Relaxed structures from a DFT study of a free-standing 0.87 nm diameter [111] nanowire of RuSi (Pm-3m); 24 atoms per repeat

They can include metastable forms, forms that only their symmetry keeps from distorting, and reference structures, such as a clean host or a free molecule. Many lattices were held, and may come from another functional.

A wire (12 Ru and 12 Si atoms), relaxed in PBEsol:
24
Lattice="5.0503 0 0 0 18.3 0 0 -9.15 15.8483" pbc="T F F"
Ru 1.619 3.404 4.647
Si 4.178 3.473 4.599
Si 0.873 5.677 4.599
Ru 3.431 5.746 4.647
Si 0.841 2.167 6.534
Si 2.525 4.575 6.537
Si 4.209 6.983 6.534
Ru 3.366 2.275 6.596
Ru 0 4.575 6.641
Ru 1.684 6.875 6.596
Ru 0.064 1.151 8.548
Ru 4.986 7.999 8.548
Si 2.556 1.144 8.633
Si 4.209 3.374 8.618
Ru 1.684 3.464 8.566
Ru 3.367 5.686 8.566
Si 0.842 5.776 8.618
Si 2.494 8.006 8.633
Si 0.811 2.246 10.541
Si 4.239 6.904 10.541
Ru 3.303 2.323 10.577
Ru 0 4.575 10.58
Ru 1.747 6.827 10.577
Si 2.525 4.575 10.705

A wire (12 Ru and 12 Si atoms), relaxed in r2SCAN:
24
Lattice="5.0503 0 0 0 18.3 0 0 -9.15 15.8483" pbc="T F F"
Ru 1.613 3.392 4.632
Si 4.173 3.483 4.591
Si 0.877 5.667 4.591
Ru 3.437 5.758 4.632
Si 0.842 2.17 6.536
Si 2.525 4.575 6.521
Si 4.209 6.98 6.536
Ru 3.367 2.267 6.592
Ru 0 4.575 6.638
Ru 1.684 6.883 6.592
Ru 0.071 1.132 8.545
Ru 4.979 8.018 8.545
Si 2.562 1.142 8.646
Si 4.209 3.36 8.626
Ru 1.684 3.461 8.567
Ru 3.367 5.689 8.567
Si 0.842 5.79 8.626
Si 2.489 8.008 8.646
Si 0.805 2.234 10.536
Si 4.245 6.916 10.536
Ru 3.296 2.316 10.595
Ru 0 4.575 10.589
Ru 1.754 6.834 10.595
Si 2.525 4.575 10.701
